Simulation summary

Task: estimate the Stillinger-Weber (force field) result for CdSe4TeZn4 (space group R3m, rhombohedral) (+0.8% (11-20) biaxial strain).
Answer: E_strained − E_unstrained 1.118 meV atom⁻¹ and mean in-plane normal stress in the tension-positive convention 0.900 GPa

Task: estimate the GFN1-xTB (tight binding) result for wurtzite CSi (uniaxially strained by +0.5% along [11-20]).
Answer: E_strained − E_unstrained 0.310 meV atom⁻¹ and uniaxial stress (tension positive) 1.751 GPa

Task: estimate the PET-OMat-S+D3(BJ) (machine-learned potential) result for beta-NNbO (+1.5% (010) biaxial strain).
Answer: E_strained − E_unstrained 5.747 meV atom⁻¹ and mean in-plane normal stress in the tension-positive convention 5.627 GPa

Task: estimate the SevenNet-l3i5 (machine-learned potential) result for Au3InSb2 (space group I4/mmm) (+3.6% shear strain between [100] and [001]).
Answer: E_strained − E_unstrained 0.571 meV atom⁻¹ and tangential stress 0.213 GPa

Task: estimate the MACE-MPA-0 (machine-learned potential) result for TaNbAs4 (space group Cm) (+3% uniaxial strain along [001]).
Answer: E_strained − E_unstrained 9.237 meV atom⁻¹ and uniaxial stress (tension positive) 5.459 GPa

Q: What does rVV10 give for H2NNa (space group P-421m, tetragonal) (-1.5% (001) biaxial strain)?
A: The E_strained − E_unstrained is 0.789 meV atom⁻¹ and the mean in-plane normal stress in the tension-positive convention is -0.866 GPa.

Q: What does PET-OMat-S (machine-learned potential) give for Ba2LaO6Ru (space group R-3, rhombohedral) (uniaxially strained by +2% along [11-20]) (remark: not the ground state)?
A: The E_strained − E_unstrained is 1.939 meV atom⁻¹ and the uniaxial stress (tension positive) is 2.207 GPa.

Task: estimate the LDA result for AlSiCN (space group P3m1) (-1.6% uniaxial strain along [11-20]).
Answer: E_strained − E_unstrained 3.455 meV atom⁻¹ and uniaxial stress (tension positive) -6.855 GPa

Q: What does MS2 give for CoSiV (space group F-43m, cubic) (+1.6% (001) biaxial strain)?
A: The E_strained − E_unstrained is 7.380 meV atom⁻¹ and the mean in-plane normal stress in the tension-positive convention is 5.630 GPa.

Q: What does GFN1-xTB (tight binding) give for Be4OSe3 (space group P-43m, cubic) (uniaxially strained by +2% along [110])?
A: The E_strained − E_unstrained is 2.788 meV atom⁻¹ and the uniaxial stress (tension positive) is 2.972 GPa.

Task: estimate the r²SCAN result for wurtzite CdSe (space group P63mc, hexagonal) (+0.5% (10-10) biaxial strain).
Answer: E_strained − E_unstrained 0.313 meV atom⁻¹ and mean in-plane normal stress in the tension-positive convention 0.345 GPa

Task: estimate the PBEsol result for GeMgN2 (space group R-3m, rhombohedral) ((10-10)-plane biaxial strain: -3%, cell clamped out of plane).
Answer: E_strained − E_unstrained 29.13 meV atom⁻¹ and mean in-plane normal stress in the tension-positive convention -17.54 GPa

Q: What does PET-OMat-S (machine-learned potential) give for wurtzite-stannite CdCu2Se4Si (shear strain of +6.75% between the [100] and [001] directions)?
A: The E_strained − E_unstrained is 6.989 meV atom⁻¹ and the tangential stress is 1.420 GPa.

Q: What does PBEsol give for Na2O4Pd3 (space group Immm, orthorhombic) (uniaxially strained by -1% along [001])?
A: The E_strained − E_unstrained is 0.418 meV atom⁻¹ and the uniaxial stress (tension positive) is -1.112 GPa.

Task: estimate the r²SCAN result for Al2Ga3P2Sb3 (space group R3m, rhombohedral) (shear strain of +2.25% between the [11-20] and [1-100] directions).
Answer: E_strained − E_unstrained 1.750 meV atom⁻¹ and tangential stress 0.984 GPa

Q: What does PET-OMat-S+D3(BJ) (machine-learned potential) give for I2OSr2 (space group Ibam, orthorhombic) (+1% (100) biaxial strain)?
A: The E_strained − E_unstrained is 0.803 meV atom⁻¹ and the mean in-plane normal stress in the tension-positive convention is 0.413 GPa.